Computed values

At the r2SCAN level, ScRhZnGa (F-43m) shows a color coordinate L* of 77, a CIELAB red-green coordinate a* of -7, a CIELAB b* of 14 and a chroma C* of 15.

According to r2SCAN, TaVMo6 (Cmmm) has a bulk modulus of 256 GPa.